r2SCAN gives Sc6As3Te2Se in C2/m a N(E) within ~0.4 eV of EF of 0.447 states/eV per atom, a maximum phonon frequency at Γ (simulation cell) of 259.7 cm^-1 and an enthalpy of mixing ΔH_mix from the R-3m end members Sc2AsSe and Sc2AsTe of 12.69 meV/atom.

HSE06 predicts that In4Sb3P in Cm has a cell volume per atom of 32.4 Å^3/atom.